Calculated properties

Formula, System, Method, Remark, "Lowest unoccupied level of the slab (after the step, with any gaseous product gone, relative to vacuum) [eV]"
amorphous SiO2 with 4.1 F per nm², "etch step (*O)3SiF + HF(g) + HF(g) → (*O)2SiF2 + *OH + HF(g) (HF breaking the Si-O back bond, with a second HF as the proton's relay), at the Si that starts bonded to F at 1.56, O at 1.61, O at 1.62 and O at 1.64 Å, whose 1.64 Å bond breaks, 1.45 nm² cell", HSE06-D3(BJ)//r2SCAN+rVV10, "one edge is a state of the slab's back; one patch of a glass that a learned potential made; one site of one small amorphous model; the surface is metastable, as it has a lower form", -2.23